A Fe-for-In substitution in bixbyite In2O3 (Ia-3, cubic) (6-fold O-coordinated In site, mean distance 2.18 Å, total magnetic moment 3 μB for q = +2 and 4 μB for q = +1, metastable configuration for q = +1) was studied in DFT (r2SCAN) (remark: a lower electronic state was found; such values missed their lab check), where its effective vibrational energy ħΩ of the charge +2 state along the +2/+1 configuration coordinate equals 33 meV, its E(q = +1, Req of q = +2) − E(q = +1, Req of q = +1) equals 0.99 eV, its SHR in charge state +1, from the geometry of charge state +2 equals 27 and its effective vibrational energy ħΩ of the charge +1 state along the +2/+1 configuration coordinate equals 33 meV.
Sn on Hf's site in monoclinic HfO2 (P21/c) (net spin 1 μB at charge +1 and 0 μB at charge 0) was studied in DD-r2SCAN (remark: such values missed their lab check), where its effective vibrational energy ħΩ of the charge +1 state along the +1/0 configuration coordinate equals 27 meV, its E(q = 0, Req of q = +1) − E(q = 0, Req of q = 0) equals 1.33 eV, its SHR in charge state 0, from the geometry of charge state +1 equals 39, its effective vibrational energy ħΩ of the charge 0 state along the +1/0 configuration coordinate equals 29 meV and its 0 K emission peak width (FWHM) for capture of a CBM electron by the +1 charge state equals 0.55 eV.
Within DFT (r2SCAN), a S-for-O substitution in MgO (total magnetic moment 0 μB for q = +2 and 1 μB for q = +1) (remark: the spin is unsure; one charge would lose its carrier to a band; one vibration describes it poorly; such values missed their lab check) is found to have an effective vibrational energy ħΩ of the charge +2 state along the +2/+1 configuration coordinate of 58 meV, a SHR in charge state +1, from the geometry of charge state +2 of 85, an effective vibrational energy ħΩ of the charge +1 state along the +2/+1 configuration coordinate of 40 meV and a 0 K emission peak width (FWHM) for capture of a CBM electron by the +2 charge state of 0.90 eV.
An O–H defect pair (O_i–H_i) in InGaZnO4 (P2/m, monoclinic) (cation-ordered structure, total magnetic moment 0 μB for q = +1 and 1 μB for q = 0, metastable configuration at q = +1) was studied in DFT (r2SCAN) (remark: one charge is never the lowest (negative U); one vibration describes it poorly; such values missed their lab check), where its effective vibrational energy ħΩ of the charge +1 state along the +1/0 configuration coordinate equals 43 meV and its effective vibrational energy ħΩ of the charge 0 state along the +1/0 configuration coordinate equals 32 meV.
Within hybrid DFT (HSE06), a Zn-for-La substitution in A-type La2O3 (total magnetic moment 1 μB for q = 0 and 0 μB for q = -1) (remark: the same atoms are lower as another defect; such values missed their lab check) is found to have an effective vibrational energy ħΩ of the charge 0 state along the 0/-1 configuration coordinate of 21 meV, an E(q = -1, Req of q = 0) − E(q = -1, Req of q = -1) of 1.16 eV, a SHR in charge state -1, from the geometry of charge state 0 of 40, an effective vibrational energy ħΩ of the charge -1 state along the 0/-1 configuration coordinate of 24 meV and a 0 K emission peak width (FWHM) for capture of a CBM electron by the 0 charge state of 0.47 eV.
A Ga-for-Si substitution in beta-Si3N4 (P6_3/m, hexagonal) (total magnetic moment 1 μB for q = 0 and 0 μB for q = -1) was studied in DD-r2SCAN (remark: such values missed their lab check), where its effective vibrational energy ħΩ of the charge 0 state along the 0/-1 configuration coordinate equals 55 meV, its E(q = -1, Req of q = 0) − E(q = -1, Req of q = -1) equals 0.99 eV, its SHR in charge state -1, from the geometry of charge state 0 equals 14, its effective vibrational energy ħΩ of the charge -1 state along the 0/-1 configuration coordinate equals 64 meV and its 0 K emission peak width (FWHM) for capture of a CBM electron by the 0 charge state equals 0.65 eV.
Within DD-r2SCAN, Cd on Ga's site next to Si on Ga's site in wurtzite GaN (P63mc) (net spin 1 μB at charge +1 and 0 μB at charge 0) (remark: such values missed their lab check) is found to have an effective vibrational energy ħΩ of the charge +1 state along the +1/0 configuration coordinate of 31 meV, an E(q = 0, Req of q = +1) − E(q = 0, Req of q = 0) of 0.53 eV, a SHR in charge state 0, from the geometry of charge state +1 of 12, an effective vibrational energy ħΩ of the charge 0 state along the +1/0 configuration coordinate of 37 meV and a 0 K emission peak width (FWHM) for capture of a CBM electron by the +1 charge state of 0.40 eV.
A Ga-for-Si substitution in 4H-SiC (Si(h) site, total magnetization 1 μ_B (q = 0) and 0 μ_B (q = -1)) was studied in DD-r2SCAN (remark: such values missed their lab check), where its effective vibrational energy ħΩ of the charge 0 state along the 0/-1 configuration coordinate equals 41 meV, its E(q = -1, Req of q = 0) − E(q = -1, Req of q = -1) equals 0.34 eV, its SHR in charge state -1, from the geometry of charge state 0 equals 5.0, its effective vibrational energy ħΩ of the charge -1 state along the 0/-1 configuration coordinate equals 58 meV and its 0 K emission peak width (FWHM) for capture of a CBM electron by the 0 charge state equals 0.40 eV.
Within hybrid DFT (HSE06), an interstitial H atom in Ge (N↑ − N↓ equivalent to 1 μB at q = 0 and 0 μB at q = -1, higher-lying local minimum at q = 0) (remark: one charge is never the lowest (negative U); such values missed their lab check) is found to have an effective vibrational energy ħΩ of the charge 0 state along the 0/-1 configuration coordinate of 13 meV, an E(q = -1, Req of q = 0) − E(q = -1, Req of q = -1) of 0.13 eV, a SHR in charge state -1, from the geometry of charge state 0 of 9.0, an effective vibrational energy ħΩ of the charge -1 state along the 0/-1 configuration coordinate of 14 meV and a 0 K emission peak width (FWHM) for capture of a CBM electron by the 0 charge state of 0.10 eV.
An interstitial N atom in ZnO (N↑ − N↓ equivalent to 1 μB at q = +2 and 2 μB at q = +1, higher-lying local minimum at q = +2) was studied in hybrid DFT (HSE06) (remark: one charge is never the lowest (negative U); such values missed their lab check), where its effective vibrational energy ħΩ of the charge +2 state along the +2/+1 configuration coordinate equals 23 meV, its E(q = +1, Req of q = +2) − E(q = +1, Req of q = +1) equals 1.40 eV, its SHR in charge state +1, from the geometry of charge state +2 equals 49, its effective vibrational energy ħΩ of the charge +1 state along the +2/+1 configuration coordinate equals 26 meV and its 0 K emission peak width (FWHM) for capture of a CBM electron by the +2 charge state equals 0.50 eV.
Within DD-r2SCAN, a Si monovacancy in zinc-blende Si0.5Ge0.5 (ordered alloy, total magnetic moment 1 μB for q = +1 and 0 μB for q = 0) (remark: the spin is unsure; a lower electronic state was found; such values missed their lab check) is found to have an effective vibrational energy ħΩ of the charge +1 state along the +1/0 configuration coordinate of 8 meV, an E(q = 0, Req of q = +1) − E(q = 0, Req of q = 0) of 0.21 eV, a SHR in charge state 0, from the geometry of charge state +1 of 23, an effective vibrational energy ħΩ of the charge 0 state along the +1/0 configuration coordinate of 9 meV and a 0 K emission peak width (FWHM) for capture of a CBM electron by the +1 charge state of 0.04 eV.
Within hybrid DFT (HSE06), a Ca-for-Al substitution in alpha-Al2O3 (total magnetic moment 3 μB for q = +2 and 2 μB for q = +1) (remark: the spin is unsure; such values missed their lab check) is found to have an effective vibrational energy ħΩ of the charge +2 state along the +2/+1 configuration coordinate of 53 meV, an E(q = +1, Req of q = +2) − E(q = +1, Req of q = +1) of 1.48 eV, a SHR in charge state +1, from the geometry of charge state +2 of 21 and an effective vibrational energy ħΩ of the charge +1 state along the +2/+1 configuration coordinate of 63 meV.